Computed values

crystal & symmetry & system & theory & remark & result \\
\hline
Ti5CrRh4 & P4/mmm & (101) surface, 11.7 Å film & GGA-PBEsol & - & density of states within about 0.2 eV of the Fermi energy 0.915 states/eV per atom; degree of spin polarisation around E$_F$ -0.06 %; maximum local spin moment 0.676 μB \\
Nb$_4$CoAs(101) & P4/mcc, no. 124 & 7.8 Å thin film & r2SCAN+rVV10 & - & density of states within about 0.2 eV of the Fermi energy 0.844 states/eV per atom \\
MgRh$_2$Zn$_2$ & P4/mbm, no. 127 & - & HSE & - & density of states within about 0.2 eV of the Fermi energy 0.209 states/eV per atom \\
kotulskite (palladium monotelluride) & P6$_3$/mmc, no. 194 & (10-10) surface plane, 14.4 Å thin film & r2SCAN+rVV10 & - & density of states within about 0.2 eV of the Fermi energy 0.462 states/eV per atom \\
InAu$_3$Sn(100) & Pmmn, no. 59 & 5.5 Å thin film & MS1 & doubtful & density of states within about 0.2 eV of the Fermi energy 0.441 states/eV per atom \\
In$_3$Cu$_2$Co$_2$Sb$_3$(11-20) & P3m1, no. 156 & 8.3 Å thin film & BEEF-vdW & - & density of states within about 0.2 eV of the Fermi energy 0.588 states/eV per atom \\
TaCo2Ni & - & (100) film, about 9 Å thick, with Ir for the outermost Co & HSE & - & density of states within about 0.2 eV of the Fermi energy 0.367 states/eV per atom; degree of spin polarisation around E$_F$ -10.44 %; maximum local spin moment 1.957 μB \\
BaPt$_4$Si$_4$(100) & I4/m, no. 87 & 12.7 Å thin film & optPBE-vdW & - & density of states within about 0.2 eV of the Fermi energy 0.387 states/eV per atom \\
Y$_2$Sc$_2$Ge$_2$N & I4/mmm, no. 139 & - & GGA-PBEsol & - & density of states within about 0.2 eV of the Fermi energy 0.791 states/eV per atom; G$_{Hill}$ 66.53 GPa; Hill Young's modulus E$_H$ 163.6 GPa; c$_{11}$ 216.0 GPa; c$_{12}$ 53.16 GPa; c$_{13}$ 44.39 GPa \\
Mg6Y2Zr & P6/mmm & (11-20) surface, 8.9 Å film & GGA-PBEsol & - & density of states within about 0.2 eV of the Fermi energy 1.197 states/eV per atom \\
Ti3Cu2Al4 & C2/m & (010) surface, 4.2 Å film & GGA-PBEsol & - & density of states within about 0.2 eV of the Fermi energy 1.010 states/eV per atom \\
Sr$_2$ZnGeN(010) & P2$_1$/m, no. 11 & 7.5 Å thin film & optB88-vdW & - & density of states within about 0.2 eV of the Fermi energy 0.730 states/eV per atom \\
Nb$_4$AgSnC$_2$(11-20) & P-6m2, no. 187 & 4.8 Å thin film & GGA-PBEsol & - & density of states within about 0.2 eV of the Fermi energy 0.748 states/eV per atom \\
BaIr$_2$Sn$_2$(100) & I4/mmm, no. 139 & 8.9 Å thin film & r²SCAN & - & density of states within about 0.2 eV of the Fermi energy 0.495 states/eV per atom \\
Ba4Rh2AuZn & P-6m2 & (11-20) surface, 4.5 Å film & GGA-PBEsol & - & density of states within about 0.2 eV of the Fermi energy 0.965 states/eV per atom \\
Ta$_6$VFe(100) & I4/mmm, no. 139 & 11.2 Å thin film & GGA-PBEsol & - & density of states within about 0.2 eV of the Fermi energy 1.088 states/eV per atom \\
VTe4 & P4/nbm & - & r2SCAN+D3(BJ) & - & density of states within about 0.2 eV of the Fermi energy 0.162 states/eV per atom; degree of spin polarisation around E$_F$ 34.28 %; maximum local spin moment 1.791 μB \\
TiPtNiZn & I-4m2, no. 119 & - & r2SCAN+rVV10 & doubtful: the average over energy may be far from the value at the Fermi level itself, and can even change the other way & density of states within about 0.2 eV of the Fermi energy 0.424 states/eV per atom \\
NiSe & P42/mnm & (110) surface, 9.1 Å film & HSE & - & density of states within about 0.2 eV of the Fermi energy 0.592 states/eV per atom \\
NbSnS$_2$Se$_2$ & C2/m, no. 12 & freestanding sheet, 2 layers thick & HSE06+D3(BJ) & - & density of states within about 0.2 eV of the Fermi energy 0.268 states/eV per atom \\
NbAuAl(11-20) & P-6m2, no. 187 & 8.7 Å thin film & MS-B86bl & - & density of states within about 0.2 eV of the Fermi energy 0.508 states/eV per atom \\
Mg$_4$HfAg$_5$(101) & P4/mmm, no. 123 & 12.5 Å thin film & GGA-PBEsol & - & density of states within about 0.2 eV of the Fermi energy 0.493 states/eV per atom \\
BaPdGe3 & - & (100) film, about 9 Å thick & BLYP & doubtful & density of states within about 0.2 eV of the Fermi energy 0.403 states/eV per atom \\
Au$_2$Al & - & (001) slab, about 11 Å thick, with copper in place of the outermost gold & HSE & - & density of states within about 0.2 eV of the Fermi energy 0.210 states/eV per atom \\